wurtzite AlN with 25% Sc on the cation sublattice (cell relaxed to zero stress, single Al36Sc12N48 SQS, lowest-energy polarization inversion path found with no imposed uniformity, 48 f.u.) was studied in DFT (r2SCAN) (remark: not checked against measurements), where its barrier height for polarization switching equals 73.2 meV per formula unit.
Within r2SCAN+rVV10, the polar Pca2₁ phase of HfO2 with 3.12 cat.% Sr and compensating vacancies on 1.56% of O sites (zero stress, single Hf31SrO63 SQS, homogeneous polarization switching via Pbcm, O ions crossing the cation planes) (remark: not checked against measurements) is found to have a barrier height for polarization switching of 161.9 meV per formula unit, an end-point energy difference of the switching path (final minus initial) at fixed dopant arrangement of -0.1 meV per formula unit and a Ps along c (ΔP/2) of 65.7 μC/cm2.
wurtzite GaN with 50% Sc on the cation sublattice (cell relaxed to zero stress, single Ga24Sc24N48 SQS, lowest-energy polarization inversion path found with no imposed uniformity, 48 f.u.) was studied in DFT (PBEsol) (remark: not checked against measurements), where its barrier height for polarization switching equals 48.7 meV per formula unit.
w-AlN (ε = -1% (biaxial), (0001) film, collective wurtzite-to-wurtzite inversion via the layered-hexagonal geometry) was studied in DFT (PBEsol) (remark: not checked against measurements), where its barrier height for polarization switching equals 478.8 meV per formula unit.
Within HSE06 on r2SCAN+rVV10 geometries, wurtzite-structure AlN containing 8.33 at.% calcium and 4.17 at.% tantalum relative to total cations (cell relaxed to zero stress, single Al42Ca4Ta2N48 SQS, lowest-energy polarization inversion path found with no imposed uniformity, 48 f.u.) (remark: not checked against measurements) is found to have a barrier height for polarization switching of 67.0 meV per formula unit.
polar orthorhombic (Pca21) Hf0.25Zr0.75O2 with Ce on 3.12% of the cation sites (stress-free, one quasi-random Zr24Hf7CeO64 cell, lowest unconstrained path found for polarization reversal in 32 formula units) was studied in HSE06 on r2SCAN+rVV10 geometries (remark: not checked against measurements; its saddle is one of uniform reversal), where its barrier height for polarization switching equals 42.4 meV per formula unit.
Within DFT (PBEsol), polar orthorhombic (Pca21) HfO2 with Al on 6.25% of the cation sites and compensating vacancies on 1.56% of the O sites (stress-free, one quasi-random Hf30Al2O63 cell, uniform polarization reversal with the polar and spacer layers swapping roles) (remark: not checked against measurements; another path to the same state is lower) is found to have a barrier height for polarization switching of 75.4 meV per formula unit.
the polar Pca2₁ phase of ZrO2 with 6.25 cat.% Sc and compensating vacancies on 1.56% of O sites (ε = -2% (biaxial), (111) film, Zr30Sc2O63 SQS supercell, uniform P reversal, spacer and polar layers trading places) was studied in r2SCAN+rVV10 (remark: not checked against measurements), where its barrier height for polarization switching equals 37.7 meV per formula unit, its end-point energy difference of the switching path (final minus initial) at fixed dopant arrangement equals 17.4 meV per formula unit, its Ps along c (ΔP/2) equals 54.6 μC/cm2 and its out-of-plane spontaneous polarization equals 32.5 μC/cm2.
Y-doped, O-deficient Pca2_1 Hf0.5Zr0.5O2 with Y on 6.25% of cation sites and O vacancies on 1.56% (charge-compensating) plus 3.12% (uncompensated) of the O sites (zero stress, single Hf15Zr15Y2O61 SQS, homogeneous polarization switching via Pbcm, O ions crossing the cation planes) was studied in HSE06 on r2SCAN+rVV10 geometries (remark: not checked against measurements), where its barrier height for polarization switching equals 179.2 meV per formula unit.
Gd/Ta co-substituted Pca2₁ ZrO2 (Gd on 3.12% of cation sites, Ta on 3.12% of cation sites) (zero stress, single Zr30GdTaO64 SQS, homogeneous polarization switching via Pbcm, O ions crossing the cation planes) was studied in DFT (PBEsol) (remark: not checked against measurements), where its barrier height for polarization switching equals 133.7 meV per formula unit, its end-point energy difference of the switching path (final minus initial) at fixed dopant arrangement equals 0.1 meV per formula unit and its Ps along c (ΔP/2) equals 66.4 μC/cm2.
polar orthorhombic (Pca21) HfO2 with Zr on 75% of the cation sites (stress-free, one quasi-random Zr24Hf8O64 cell, uniform polarization reversal with the polar and spacer layers swapping roles) was studied in DFT (PBEsol) (remark: not checked against measurements; another path to the same state is lower), where its barrier height for polarization switching equals 102.4 meV per formula unit.
Within r2SCAN+rVV10, wurtzite AlN doped with Hf (12.5% of cation sites), charge-compensated by cation vacancies (4.17% of cation sites) (cell relaxed to zero stress, single Al40Hf6N48 SQS, lowest-energy polarization inversion path found with no imposed uniformity, 48 f.u.) (remark: not checked against measurements) is found to have a barrier height for polarization switching of 69.6 meV per formula unit.
Within DFT (r2SCAN), the polar Pca2₁ phase of ZrO2 with 3.12 cat.% Sr and compensating vacancies on 1.56% of O sites (ε = +1% (biaxial), (111) film, Zr31SrO63 SQS supercell, uniform P reversal, spacer and polar layers trading places) (remark: not checked against measurements) is found to have a barrier height for polarization switching of 38.8 meV per formula unit, an end-point energy difference of the switching path (final minus initial) at fixed dopant arrangement of 15.8 meV per formula unit and a Ps along c (ΔP/2) of 44.7 μC/cm2.
Si-doped polar orthorhombic Hf0.5Zr0.5O2 (Pca2₁) with Si on 6.25% of cation sites ((111) film, -2% biaxial strain, Hf15Zr15Si2O64 SQS cell, homogeneous polarization switching via the tetragonal phase) was studied in HSE06 on r2SCAN+rVV10 geometries (remark: not checked against measurements; the path passes a structure below both polar states; the tetragonal structure is distorted), where its barrier height for polarization switching equals 4.3 meV per formula unit.
Within HSE06 on r2SCAN+rVV10 geometries, wurtzite AlN with 33.3% Sc on the cation sublattice (+1% biaxially strained (0001) film, disorder represented by a single Al32Sc16N48 SQS, concerted polarization flip through the flat-layered hexagonal structure) (remark: not checked against measurements) is found to have a barrier height for polarization switching of 166.0 meV per formula unit.
Within r2SCAN+rVV10, the polar Pca2₁ phase of ZrO2 with 12.5 cat.% In and compensating vacancies on 3.12% of O sites (cell relaxed to zero stress, single Zr28In4O62 SQS, lowest-energy polarization inversion path found with no imposed uniformity, 32 f.u.) (remark: not checked against measurements) is found to have a barrier height for polarization switching of 26.9 meV per formula unit.
polar Pca2₁ orthorhombic HfO2 ((001) film, -2% biaxial strain, lowest-barrier unconstrained switching path found, 32 f.u.) was studied in DFT (LDA) (remark: not checked against measurements), where its barrier height for polarization switching equals 34.0 meV per formula unit.
Within HSE06 on r2SCAN+rVV10 geometries, La- and F-doped o-HfO2 (Pca2₁), La on 6.25% of cation sites and F on 3.12% of anion sites (zero stress, single Hf30La2O62F2 SQS, homogeneous polarization switching via Pbcm, O ions crossing the cation planes) (remark: not checked against measurements) is found to have a barrier height for polarization switching of 193.3 meV per formula unit.
Y-doped, O-deficient Pca2_1 HfO2 with Y on 6.25% of cation sites and O vacancies on 1.56% (charge-compensating) plus 1.56% (uncompensated) of the O sites (zero stress, one Hf30Y2O62 SQS supercell, coherent switching path through the t-phase) was studied in DFT (PBEsol) (remark: not checked against measurements), where its barrier height for polarization switching equals 67.7 meV per formula unit, its end-point energy difference of the switching path (final minus initial) at fixed dopant arrangement equals 23.9 meV per formula unit and its Ps along c (ΔP/2) equals 49.8 μC/cm2.
Within r2SCAN+rVV10, wurtzite Al0.75Sc0.25N with B on 8.33% of the cation sites ((0001) film at +3% biaxial strain, one quasi-random Al32Sc12B4N48 cell, lowest unconstrained path found for polarization reversal in 48 formula units) (remark: not checked against measurements) is found to have a barrier height for polarization switching of 43.3 meV per formula unit.
Within DFT (LDA), polar Pca2₁ orthorhombic Hf0.5Zr0.5O2 (zero stress, single Hf16Zr16O64 SQS, homogeneous polarization switching via Pbcm, O ions crossing the cation planes) (remark: not checked against measurements) is found to have a barrier height for polarization switching of 148.3 meV per formula unit and a Ps along c (ΔP/2) of 66.7 μC/cm2.
Within DFT (r2SCAN), wurtzite-structure GaN containing 4.17 at.% magnesium and 4.17 at.% silicon relative to total cations (unstressed, one Ga44Mg2Si2N48 SQS, uniform polarity inversion across the flat-layer hexagonal state) (remark: not checked against measurements) is found to have a barrier height for polarization switching of 481.7 meV per formula unit, an end-point energy difference of the switching path (final minus initial) at fixed dopant arrangement of 0.5 meV per formula unit and a Ps along c (ΔP/2) of 133.9 μC/cm2.
wurtzite-structure AlN containing 12.5 at.% zinc and 4.17 at.% molybdenum relative to total cations (unstressed, one Al40Zn6Mo2N48 SQS, uniform polarity inversion across the flat-layer hexagonal state) was studied in DFT (PBEsol) (remark: not checked against measurements; a structure has almost no gap, so the k-mesh may be too coarse), where its barrier height for polarization switching equals 157.7 meV per formula unit and its end-point energy difference of the switching path (final minus initial) at fixed dopant arrangement equals 4.5 meV per formula unit.
polar orthorhombic (Pca21) ZrO2 with Sc on 12.5% of the cation sites and F on 6.25% of the anion sites (stress-free, one quasi-random Zr28Sc4O60F4 cell, lowest unconstrained path found for polarization reversal in 32 formula units) was studied in r2SCAN+rVV10 (remark: not checked against measurements), where its barrier height for polarization switching equals 44.1 meV per formula unit.